{"formula": "tetragonal BaYbIr2N2", "sg": "P-4m2", "xc": "r2SCAN", "Yb local moment [Bohr magnetons]": 0.43}
{"formula": "cubic Cu6FeO8", "sg": "Fm-3m", "xc": "r2SCAN+U", "Fe local moment [Bohr magnetons]": 4.08}
{"formula": "monoclinic Mn(O2)2", "sg": "P2/m", "xc": "r2SCAN", "Mn local moment [Bohr magnetons]": 3.08}
{"formula": "Fe4Pd7Pt", "sg": "P-1", "xc": "r2SCAN", "Pt local moment [Bohr magnetons]": 0.33}
{"formula": "rhombohedral Ba4Pd3NbO12", "sg": "R-3m", "xc": "r2SCAN", "Nb local moment [Bohr magnetons]": 0.04}
{"formula": "orthorhombic CaFe2Al", "sg": "Pmma", "xc": "r2SCAN", "Ca local moment [Bohr magnetons]": -0.09, "Al local moment [Bohr magnetons]": -0.09}
{"formula": "rhombohedral InCr(BO3)2", "sg": "R-3", "xc": "r2SCAN+U", "Cr local moment [Bohr magnetons]": 2.47}
{"formula": "monoclinic CrAm2TaO6", "sg": "C2/m", "xc": "r2SCAN+U", "Cr local moment [Bohr magnetons]": -2.28, "Am local moment [Bohr magnetons]": 6.12, "Ta local moment [Bohr magnetons]": 0.10}
{"formula": "orthorhombic CeTe3", "sg": "Cmcm", "xc": "r2SCAN+rVV10", "Ce local moment [Bohr magnetons]": 0.86}
{"formula": "monoclinic La8CoNiPt2", "sg": "P2/m", "xc": "r2SCAN", "Co local moment [Bohr magnetons]": 0.22, "Ni local moment [Bohr magnetons]": 0.06}
{"formula": "trigonal YCrMoO6", "sg": "P-31c", "xc": "r2SCAN+U", "Cr local moment [Bohr magnetons]": 2.40, "Mo local moment [Bohr magnetons]": 0.07}
{"formula": "monoclinic Na3CeMn2Se6", "sg": "C2/m", "xc": "r2SCAN", "Ce local moment [Bohr magnetons]": 0.37, "Mn local moment [Bohr magnetons]": 4.21}
{"formula": "Ni2PdNpO8", "sg": "Cmmm", "xc": "r2SCAN+U", "Ni local moment [Bohr magnetons]": 1.54, "Pd local moment [Bohr magnetons]": 0.17, "Np local moment [Bohr magnetons]": 0.94}
{"formula": "trigonal KPu2Cl6", "sg": "P-31m", "xc": "r2SCAN+rVV10", "Pu local moment [Bohr magnetons]": 5.10}
{"formula": "cubic CaPd3Rh4O12", "sg": "Im-3", "xc": "r2SCAN", "Pd local moment [Bohr magnetons]": 0.05, "Rh local moment [Bohr magnetons]": 0.23, "O local moment [Bohr magnetons]": 0.06}
{"formula": "orthorhombic Ti6Fe5Ir", "sg": "Immm", "xc": "r2SCAN", "Ir local moment [Bohr magnetons]": 0.11}
{"formula": "ScCoZn3", "sg": "P-1", "xc": "r2SCAN", "Sc local moment [Bohr magnetons]": -0.12, "Co local moment [Bohr magnetons]": 0.78}
{"formula": "tetragonal Ni5Pt4", "sg": "I4/mmm", "xc": "r2SCAN", "Pt local moment [Bohr magnetons]": 0.34}
{"formula": "orthorhombic CeEu2Si4", "sg": "Immm", "xc": "r2SCAN", "Ce local moment [Bohr magnetons]": -0.89, "Eu local moment [Bohr magnetons]": 6.82}
{"formula": "orthorhombic Ba2MnScTe5", "sg": "Cmc2_1", "xc": "r2SCAN+rVV10", "Mn local moment [Bohr magnetons]": 4.06}
{"formula": "monoclinic Tl2CeScSe4", "sg": "P2/m", "xc": "r2SCAN+rVV10", "Ce local moment [Bohr magnetons]": 1.00}
{"formula": "tetragonal MnRu3Ir12", "sg": "P4/mmm", "xc": "r2SCAN", "Mn local moment [Bohr magnetons]": 3.53}
{"formula": "cubic ScMnRhPt", "sg": "F-43m", "xc": "r2SCAN", "Sc local moment [Bohr magnetons]": -0.03, "Mn local moment [Bohr magnetons]": 4.13, "Rh local moment [Bohr magnetons]": 0.54, "Pt local moment [Bohr magnetons]": 0.27}
{"formula": "TaV(PO4)3", "sg": "R3c", "xc": "r2SCAN+U", "V local moment [Bohr magnetons]": 0.82}